When Ni2SiO4 (Fd-3m) is measured, a = 8.044 Å (spinel, single crystal, single-crystal X-ray diffraction). When nickel orthosilicate (Ni2SiO4) (space group Fd-3m, #227) is calculated with r2SCAN, the cell parameter a is 8.040 Å. We ran HSE06+D3 on Sm2Ti2O5S2 (space group I4/mmm) and found that its ΔE_f is -3.1 eV per atom. As measured, Nd2Te3 (Th3P4 type, I-43d) has a band gap of 0.6 eV. We ran LC-ωPBE on neodymium(III) telluride (Nd2Te3) (space group Pnma, #62) (after r2SCAN+rVV10 structural relaxation) (remark: 4f levels left out) and found that its theoretical E_g (direct) is 4.31 eV. We ran BLYP on L12 FePd3 and found that its V/N is 16 Å³/atom.